Computed values

| crystal | symmetry | system | theory | remark | result |
|---|---|---|---|---|---|
| La2Cu2O2TeS | #99 | Mn(Cu) center, in the growth limit that most favours this defect | r2SCAN with HSE06 band edges | - | formation energy with Fermi level at valence band top (charge +1) 0.00 eV |
| Pb2Ti3O8 | #12 | Nb(Ti) center, 4h position, fractional coordinates 0, 0.26, 0.5, optimal growth conditions for forming this defect | r2SCAN+rVV10 with HSE06 band edges | - | formation energy with Fermi level at valence band top (charge +1) -1.59 eV; formation energy with Fermi level at valence band top (charge 0) 0.69 eV |
| RbLaW2O8 (rubidium lanthanum tungstate) | #12 | Rb(La) center, in the growth limit that most favours this defect | r2SCAN with HSE06 band edges | - | formation energy with Fermi level at valence band top (charge -1) 5.43 eV; formation energy with Fermi level at valence band top (charge -2) 6.61 eV |
| GeAt4O12 | #2 | O(i) center, at the chemical potentials of the host's decomposition phases | r2SCAN with HSE06 band edges | - | formation energy with Fermi level at valence band top (charge +1) 0.71 eV |
| AcSF | #129 | V(Ac) center, in the growth limit that most favours this defect | r2SCAN with HSE06 band edges | further charges may be stable | formation energy with Fermi level at valence band top (charge +3) 0.74 eV |
| Ga2Al2As2O9 | #55 | Ge(As) center, in the growth limit that most favours this defect | r2SCAN with HSE06 band edges | - | formation energy with Fermi level at valence band top (charge +1) 0.39 eV |
| Sc6WO12 | #148 | Mn(Sc) center, in the growth limit that most favours this defect | r2SCAN with HSE06 band edges | further charges may be stable | formation energy with Fermi level at valence band top (charge 0) 0.35 eV |
| BaSi6ON8 | #44 | F(O) center, in the growth limit that most favours this defect | r2SCAN with HSE06 band edges | further charges may be stable | formation energy with Fermi level at valence band top (charge +1) -0.62 eV |
| Mg2OSe | #59 | N(O) center, in the growth limit that most favours this defect | r2SCAN with HSE06 band edges | - | formation energy with Fermi level at valence band top (charge 0) 1.18 eV; formation energy with Fermi level at valence band top (charge -1) 2.25 eV |
| ScTiSbO6 | #163 | W(Sb) center, in the growth limit that most favours this defect | r2SCAN with HSE06 band edges | - | formation energy with Fermi level at valence band top (charge +1) -3.03 eV; formation energy with Fermi level at valence band top (charge 0) 0.58 eV; formation energy with Fermi level at valence band top (charge -1) 4.38 eV |
| Ba2AlNbO6 (barium aluminum niobate) | #225 | W(Nb) center, in the growth limit that most favours this defect | r2SCAN with HSE06 band edges | further charges may be stable | formation energy with Fermi level at valence band top (charge +1) -2.78 eV; formation energy with Fermi level at valence band top (charge 0) 1.02 eV; formation energy with Fermi level at valence band top (charge -1) 5.17 eV; formation energy with Fermi level at valence band top (charge -2) 9.51 eV |
| diamond cubic elemental silicon | #227 | Er(Si) center, in the growth limit that most favours this defect | r2SCAN with HSE06 band edges | - | formation energy with Fermi level at valence band top (charge +1) 3.86 eV |
| AgNiSbS3 | #19 | Mn(Ni) center, in the growth limit that most favours this defect | r2SCAN with HSE06 band edges | further charges may be stable | formation energy with Fermi level at valence band top (charge +1) -0.25 eV; formation energy with Fermi level at valence band top (charge 0) 1.32 eV |
| Hf3TiO8 | P-1 | Al on Hf's site, site 2i at 0.22 0.29 0.48, in the growth that favours it most | r2SCAN with HSE06 band edges | - | formation energy with Fermi level at valence band top (charge +1) 1.09 eV; formation energy with Fermi level at valence band top (charge -1) 3.44 eV |
| α-trigermanium tetranitride | - | N(i) center, at the chemical potentials of the host's decomposition phases | r2SCAN with HSE06 band edges | further charges may be stable | formation energy with Fermi level at valence band top (charge +3) 0.15 eV; formation energy with Fermi level at valence band top (charge +2) 1.29 eV |
| TbBi2O4Br | P4/mmm | Fe on Tb's site, in the growth that favours it most | r2SCAN with HSE06 band edges | - | formation energy with Fermi level at valence band top (charge +1) 0.96 eV |
| SrMg3TiN4 | #88 | Nb(Ti) center, in the growth limit that most favours this defect | r2SCAN with HSE06 band edges | - | formation energy with Fermi level at valence band top (charge +1) -2.45 eV; formation energy with Fermi level at valence band top (charge 0) 0.57 eV; formation energy with Fermi level at valence band top (charge -1) 4.10 eV |
| Al17O21N3 | #1 | C(O) center, under growth conditions most conducive to the defect, on the 1a site at (0.15, 0.9, 0.17) | r2SCAN with HSE06 band edges | further charges may be stable | formation energy with Fermi level at valence band top (charge +2) 1.74 eV |
| Ag2GaBO4 | #82 | Mg(Ga) center, at the chemical potentials of the host's decomposition phases | r2SCAN with HSE06 band edges | further charges may be stable | formation energy with Fermi level at valence band top (charge 0) 0.62 eV |
| ZrO2 (zirconium(IV) oxide) | #137 | V(Zr) center, in the growth limit that most favours this defect | r2SCAN with HSE06 band edges | - | formation energy with Fermi level at valence band top (charge +1) 4.51 eV; formation energy with Fermi level at valence band top (charge -1) 8.76 eV; formation energy with Fermi level at valence band top (charge -4) 13.65 eV |
| Li2Pt(IO3)6 | #143 | Pt(Li) center, 1b site at (1/3, 2/3, 0.45), chemical potentials set by the host's decomposition phases | r2SCAN with HSE06 band edges | further charges may be stable | formation energy with Fermi level at valence band top (charge +1) 0.68 eV |
| PbTi3O7 | #11 | Al(Ti) center, 2e (0.69, 0.25, 0.57), under optimal growth conditions for forming this defect | r2SCAN with HSE06 band edges | further charges may be stable | formation energy with Fermi level at valence band top (charge -1) 1.78 eV |
| Bi3(TeO6)(BO3) | #173 | Pb(Bi) center, in the growth limit that most favours this defect | r2SCAN with HSE06 band edges | further charges may be stable | formation energy with Fermi level at valence band top (charge +1) -0.11 eV |
| cotunnite hafnium(IV) oxide | #62 | C(O) center, 4c position, (x, y, z) = (0.48, 0.25, 0.84), growth chemical potentials minimizing the defect's E_form | r2SCAN with HSE06 band edges | - | formation energy with Fermi level at valence band top (charge +2) -1.53 eV |